Calculated properties

compound, space group, system, method, remark, result
a shorted capacitor of polar (Pca21) Hf0.5Zr0.5O2 (001) between Ti-ended TiN(111) electrodes, -, "8 cation planes thick, ordered alloy, rock-salt TiN strained to fit the film, abrupt single-domain model, polarization counted from cubic fluorite, with Ta in place of all the outermost cations and 1/2 O added for each outermost cation at its top interface, polarized toward the top interface, planes counted from the interface that the polarization points away from", r²SCAN+rVV10, not checked against measurements, mean cation Bader charge in cation plane 1 2.21 e; mean cation Bader charge in cation plane 2 2.67 e; mean cation Bader charge in cation plane 3 2.67 e; mean cation Bader charge in cation plane 4 2.67 e; mean cation Bader charge in cation plane 5 2.67 e; mean cation Bader charge in cation plane 6 2.67 e
hydroxylated (101) face of α-cristobalite SiO₂ with 4.9 OH nm⁻² present as single silanols, -, "band of the bend of OH bonded to Si (mixed with the Si-O stretch of OH bonded to Si; motion of the slab's own bonds; the higher in wavenumber of 2 such; 2 modes per cell) at the reacting site before the step Al-O-H* + HfCl4 → Al-O-HfCl3* + HCl (earlier: AlMe3 monomer binds at O-H and loses Me as CH4, then H2O replaces the grafted group's Me with OH, releasing CH4 (twice)), cell covering 1.6 square nanometres", PBEsol, not checked against measurements, "infrared intensity (per cell, field normal to the surface) 19 km/mol"
hafnium zirconium oxide HfZrO₄, #7, "Rh dopant on a Hf site, net magnetization 0 μB (q = -1), 1 μB (q = -2)", HISS, "such barriers missed their lab check, and real ones can be far lower", Marcus capture barrier (electron capture at charge -1) 0.11 eV
"ZrO₂ (tetragonal, P42/nmc) with 6.25% of the anions replaced by S", -, "variable-cell relaxation to zero stress, Zr₃₂O₆₀S₄ supercell", HSE06 on r²SCAN+rVV10 geometries, "not checked against measurements; the tetragonal cell is distorted, and is tetragonal only on average", calculated band gap (counting any defect levels) 4.0 eV
O vacancy decorated with 2 H atoms in the interfacial region of Al₂O₃ on GaN(0001), -, "Ga-face (0001) GaN/a-Al₂O₃ interface 1, 0.8 Å into the Al₂O₃", HSE06, one site in one model; a metastable level; this method missed its lab check, transition level above valence band of GaN (+1/0) 0.63 eV
SiH₃ on Co/Si-terminated CoSi(100) with 4.3 preadsorbed PF₃ per nm², -, 1.17 nm² of surface per periodic cell, RPBE//rev-vdW-DF2, the same calculation in rev-vdW-DF2 missed its lab check on clean surfaces, formation energy (against SiH4(g) and H2(g)) -0.03 eV; change in adsorption energy from the clean surface (positive if weaker) 0.62 eV
gaseous VO(NH2)2, -, name: diamidooxovanadium, G0W0@ωB97X-D3(BJ)//ωB97X-D3(BJ), not checked against measurements, "binding energy of occupied level 1 (counted from the highest, with levels of like energy grouped) 8.5 eV; binding energy of occupied level 2 (counted from the highest, with levels of like energy grouped) 10.1 eV; binding energy of occupied level 3 (counted from the highest, with levels of like energy grouped) 10.4 eV; binding energy of occupied level 4 (counted from the highest, with levels of like energy grouped) 11.7 eV; binding energy of occupied level 5 (counted from the highest, with levels of like energy grouped) 12.2 eV; binding energy of occupied level 6 (counted from the highest, with levels of like energy grouped) 12.3 eV"
the aqueous cleavage of the Si-Si bond of Si(OH)3-Si(OH)3 (a cluster model of silicon) by HF2⁻, -, "3 further explicit waters, etchant at 1 mol/L, associative path", ωB97M-V/C-PCM//B3LYP-D4, this method missed its lab check, "Gibbs energy of the reactant complex relative to the separated reactants (25 °C) 13.2 kJ/mol; Gibbs energy of the first transition state relative to the separated reactants (Si-F forms, 25 °C) 30.1 kJ/mol; Gibbs energy of the first intermediate relative to the separated reactants (adduct, 25 °C) 17.0 kJ/mol; Gibbs energy of the second transition state relative to the separated reactants (Si-Si breaks, 25 °C) 63.2 kJ/mol; Gibbs energy of the second intermediate relative to the separated reactants (with the bond broken and a new group on the center, 25 °C) 25.1 kJ/mol; Gibbs energy of the third transition state relative to the separated reactants (H transfer, 25 °C) 32.9 kJ/mol"
single N adatom on the Mo(100) surface, -, -, transition-state theory on r²SCAN+rVV10 with PBEsol's prefactor, this method missed its lab check on barriers; probably depends on the cell's size; the slab's magnetism may be an artefact, rate per path of hopping in the easiest direction (25 °C) 6e-07 s⁻¹; rate per path of hopping in the easiest direction (100 °C) 0.0042 s⁻¹; rate per path of hopping in the easiest direction (250 °C) 100 s⁻¹; rate per path of hopping in the easiest direction (400 °C) 27000 s⁻¹
rock-salt MgO, -, "Ti dopant on a Mg site, net magnetization 0 μB (q = +2), 1 μB (q = +1)", HSE06, -, transition level above valence band (+2/+1) 3.07 eV; transition level below conduction band (+2/+1) 3.47 eV
N at the O site near the Al₀.₂₅Ga₀.₇₅N(0001) interface with Al₂O₃ on top, -, "0.7 Å inside the amorphous Al₂O₃ from interface 1, where it meets the Ga face (0001) of Al₀.₂₅Ga₀.₇₅N, site with bonds to 2 Al and 1 Ga", HSE06, one site in one model, "net spin moment (charge state 0) 1 μB; length of the N atom's shortest bond, to Ga (charge state 0) 1.846 Å; intrinsic atomic orbital (IAO) charge of the N atom (charge state 0) -0.69 e; largest Hirshfeld spin of one atom, on N (charge state 0) 0.73 μB"
"interfacial Al dangling bond backed by three N, with H added, in Si₃N₄ on the polar faces of Al₀.₂₅Ga₀.₇₅N", -, "cation-polar (0001) Al₀.₂₅Ga₀.₇₅N/Si₃N₄ interface #1, site 0.7 Å into Al₀.₂₅Ga₀.₇₅N", HISS, one site in one model; a lower structure may be missing; not checked against measurements, passivation reaction energy (negative if exothermic) exchanging atoms with H2 molecules (Fermi level at mid-gap of Al0.25Ga0.75N) -0.08 eV
calcium fluoride CaF₂, #225, "La–F defect pair (La_Ca–Fᵢ), charge 0, atom: F with 1 La at 2.42 Å, 8 F at 2.46 to 2.57 Å and 5 Ca at 2.67 to 2.80 Å, part of the defect", HSE06 ΔSCF on r²SCAN geometries, "such values missed their lab check, which had only other elements", core-level F 1s binding-energy shift (relative to the perfect crystal) -1.36 eV
monoclinic (P21/c) HfO2 with Al on 9.38% of the cation sites and V on 9.38% of the cation sites, -, "stress-free, one quasi-random Hf26Al3V3O64 cell", r²SCAN+rVV10, -, density 9.114 g/cm³; effective polar phonon frequency 332 cm-1
OsAl intermetallic, #221, "free-standing (100) slab, 0.45 nm thick,, 3-layer slab, Al-terminated on both sides", RPBE on rescaled r²SCAN geometries, this method missed its lab check on elements' work functions; the relaxation wasn't fully converged, work function 3.63 eV
bixbyite In₂O₃, #206, "Zr–O defect pair (Zr_In–Oᵢ), charge 0, spin 1/2, on the In site with 6 O at a mean 2.19 Å, about C1 symmetry, nucleus: O with 3 In at 2.11 to 2.23 Å and 1 Zr at 2.18 Å, 2.49 Å from the atom with the most spin", HSE06, this charge is never the stable one, isotropic ¹⁷O hyperfine coupling a -6.95 MHz; axial ¹⁷O hyperfine coupling b (A∥ = a + 2b) -4.39 MHz; net spin on the atom (in its Voronoi cell) 0.022 electrons; net s spin on the atom (in its PAW sphere) 0.001 electrons; net p spin on the atom (in its PAW sphere) 0.021 electrons
pristine TiN(100), -, "surface Ti atom (bonded to 5 N, and to C of the adsorbate; 0.1 Å above the adsorbate-free surface's top heavy atom) beside intact adsorbed HCHO, coverage = 0.86/nm2", RPBE ΔSCF on r²SCAN+rVV10 geometries, "its lab check passed, but had no case like this", core-level Ti 2p3/2 binding-energy shift (relative to the substrate's own line) 0.20 eV
amorphous InGaO_x (In/Ga = 2/1), -, "O atom (bonded to 1 In and 3 Ga; 2.87 Å from the defect) at an O vacancy (charge 0; the missing O was bonded to 1 In and 2 Ga; nearest metals Ga at 1.7 Å, Ga at 2.0 Å, In at 2.4 Å, In at 2.9 Å and Ga at 3.7 Å)", r2SCAN, not checked against measurements; a learned potential made the glass; it may ionize in a larger cell; with the core hole its sign may differ, initial-state O 1s binding-energy shift (relative to its element's mean in the defect-free film) 0.69 eV; initial-state O 1s binding-energy shift (relative to the same atom without the defect) -0.04 eV
"Mn-doped GaAs (F-43m, 6.9×10²⁰ cm⁻³, 3.12% of Ga sites substituted)", -, "ordered neutral dopants, r2SCAN lattice parameters of the pristine host, site symmetry -43m, spin-orbit coupling neglected", LAK on r²SCAN geometries, not checked against measurements, "dopant scattering potential for holes (rms matrix element times cell volume, between states 0.55 Å⁻¹ apart and 0.27 eV from the band edge) 110 eV Å³"
monoclinic HfO2, P21/c, "Si on Hf's site next to W on Hf's site, charge -2, spin 1, about C1 symmetry, nucleus: W with 6 O at 2.02 to 2.24 Å, part of the defect and with the most spin", HSE06, "transition-metal guests' couplings missed their lab check; may be spin-contaminated; much of the isotropic part may be the PAW potential's error; the PAW potential made test molecules' isotropic parts too large; the orbital term is left out, and may be large; the isotropic part lacks core polarization; in a test radical the isotropic part was over 25% off the all-electron value", isotropic ¹⁸³W hyperfine coupling a -257 MHz
Rh(111) with no preadsorbed species, -, "band of the W-Cl stretch of Cl bonded to Rh and W (mixed with the Rh-Cl stretch of Cl bonded to Rh and W; one mode per cell) at the reacting site after the step WCl5 → WCl4* + Cl*, cell covering 1.0 square nanometres", PBEsol, such values missed their lab check in r2SCAN+rVV10; the product may have lower forms, harmonic wavenumber 307 cm-1
ferroelectric LiTaO₃, -, Cu interstitial, G0W0@r²SCAN + r²SCAN relaxation energies, a lower state may be missing; less sure for a partly filled d or f shell; the host's gap is unsure; the guest may have taken a host atom's site; not converged with the cell's size; not checked against measurements, transition level above valence band (+2/+1) 3.73 eV
"amorphous multicomponent oxide with In, Ga and Zn cations in a mole ratio of 1:4:1", -, "Ga atom (bonded to 4 O; 3.60 Å from the defect) at an O vacancy (charge +2; the missing O was bonded to 3 Ga; nearest metals Ga at 1.7 Å, Ga at 2.3 Å, Ga at 2.3 Å, Ga at 3.4 Å and Ga at 3.6 Å)", r2SCAN, "not checked against measurements; a learned potential made the glass; without the cell's charged background, about 0.2 eV higher per unit of positive charge; with the core hole its sign may differ", initial-state Ga 1s binding-energy shift (relative to its element's mean in the defect-free film) 0.33 eV; initial-state Ga 1s binding-energy shift (relative to the same atom without the defect) 0.26 eV
the aqueous cleavage of the Si-O bond of SiF3-OZr(OH)3 (a cluster model of a silicate of Zr) by HF with H3O⁺, -, "3 further explicit waters, etchant at 1 mol/L, its parts already together, associative path", PBE0-D3(BJ)/SMD//B3LYP-D4, "this method missed its lab check; includes the metal's uptake of water; the metal may hold too few waters; forms with a further bridge, which can be much lower, were left out", "Gibbs energy of the third intermediate relative to the separated reactants (adduct, 25 °C) -46.9 kJ/mol; Gibbs energy of the fourth transition state relative to the separated reactants (Si-O breaks and H transfer, 25 °C) -18.9 kJ/mol; Gibbs energy of the product complex relative to the separated reactants (25 °C) -46.2 kJ/mol"
Pca2₁ Hf₀.₅Zr₀.₅O₂ with 6.25% Al on cation sites and 3.12% Cl on anion sites, -, "cell relaxed to zero stress, single Hf₁₅Zr₁₅Al₂O₆₂Cl₂ SQS, all units switched together through Pbcm, oxygen penetrating the cation planes", PBEsol, not checked against measurements, "switching barrier 134.5 meV per formula unit; energy of the reversed state relative to the start, with the dopants left in place 0.6 meV per formula unit; spontaneous polarization (half the charge switched along c) 73.2 μC/cm²"
bare InAs(110), -, "surface As atom (bonded to 3 In, and to Hf of the adsorbate; 0.4 Å below the adsorbate-free surface's top heavy atom) beside the adsorbed product of the step HfCl4 → HfCl3* + Cl*, coverage 0.64 per nm²", r²SCAN ΔSCF on r²SCAN+rVV10 geometries, "its lab check passed, but had no case like this; its calibration, in a metal, may not carry over; the product may have lower forms", "core-level As 3d5/2 binding energy (from the vacuum level of the adsorbate-free surface, calibrated to one measured line) 45.59 eV"
solid Zn2(S2CNEt2)2(Et)2, -, "crystalline molecular solid, P21/c symmetry, primitive-cell Z = 2", rev-vdW-DF2, "this method missed its lab check on differences between like compounds; melting and decomposition are ignored; this method overstates metal-organics' vapor pressures, on average over tenfold; this functional's sublimation energies depend on the pseudopotentials", log10 of the vapor pressure in Pa (100 °C) 0.5
Ni, Fm-3m, "interstitial Br, ferromagnetic, another low site, Br next to 7 Ni, 1.52 Å from the nearest ideal Ni site", RPBE, -, Bader charge of Br -0.35 e; Bader volume of Br 14.2 Å³; magnetic moment of Br 0.05 μB; change in total magnetic moment from the perfect crystal -2.9 μB
formation of Mo(SiH₂ClO)Cl₄ from MoOCl₃ and SiH₂Cl₂ via gas-phase addition, -, -, ωB97M-V//ωB97X-D3(BJ), not checked against measurements, "activation enthalpy at 298 K (from separated reactants, doublet path) 57.8 kJ/mol"
wurtzite CdS, P63mc, "Se on S's site, with the pure elements as reservoirs", r²SCAN+rVV10 with HSE06 band edges, not checked against measurements, formation energy with Fermi level in mid gap 0.15 eV; most stable charge with Fermi level in mid gap 0.00 e
self-trapped holes (a peroxide at charge +2) in amorphous In-Zn oxide (In:Zn = 5:1), -, "charge +2, as a peroxide ion, with O bonded to In at 2.23 Å, In at 2.26 Å, In at 2.55 Å, and O bonded to In at 2.16 Å, In at 2.31 Å", r2SCAN, a learned potential made the glass, "O-O bond length 1.482 Å; highest harmonic wavenumber of the defect's atoms, with the host held 858 cm-1; mean Bader charge of that O -0.70 e"
amorphous InZnO_x (In/Zn = 1/1), -, "Zn atom (bonded to 4 O; 3.81 Å from the defect) at an O vacancy (charge +2; the missing O was bonded to 4 In; nearest metals In at 2.6 Å, In at 2.7 Å, In at 2.7 Å, In at 2.8 Å and Zn at 3.4 Å)", r2SCAN, "not checked against measurements; a learned potential made the glass; includes a lasting rearrangement of the glass; without the cell's charged background, about 0.2 eV higher per unit of positive charge; with the core hole its sign may differ", initial-state Zn 1s binding-energy shift (relative to its element's mean in the defect-free film) 0.06 eV; initial-state Zn 1s binding-energy shift (relative to the same atom without the defect) -0.01 eV